Calculated properties

We ran GGA-PBEsol on CaRhBi [Pnma] and found that its calculated energy band gap is 0.00 eV.
When Hf₃TiSn₄O₁₂ [Pm, #6] is calculated with HSE, the calculated energy band gap is 3.46 eV.
We ran r²SCAN on CsTl₃Sn [Cmcm, #63] and found that its crystallographic density D_x is 7.91 g cm⁻³, its energy relative to competing phases is 19 meV per atom, its atomisation energy per atom is 2.18 eV atom⁻¹ and its total DOS at the Fermi energy is 0.40 per eV per atom.
When Hf3BN2 [Immm] is calculated with r²SCAN (remark: 96% if the elements aren't told apart), the surface area fraction of the dominant form on the equilibrium crystal shape is 62.4 %.
We ran RPA, on RPBE's structures on the (0 0 1) facet of ScRu₄Sn₃ [I4/mmm, #139] and found that its CO adsorption energy (RPA) is -0.98 eV.
When the (1 0 -2) facet of La₂FeO₅ [P2₁/c, #14] is calculated with the study of adsorption in HSE06 (starting from r2SCAN's structures), the OH adsorption energy (HSE06) is 1.69 eV.
We ran r²SCAN on BaMg₈Zn₄ [I4/mmm, #139] and found that its modulus of elasticity in shear is 29 GPa and its Young's modulus is 72 GPa.
We ran r²SCAN on La6P2Se3S [C2/m] and found that its modulus of elasticity in shear is 42 GPa and its Young's modulus is 106 GPa.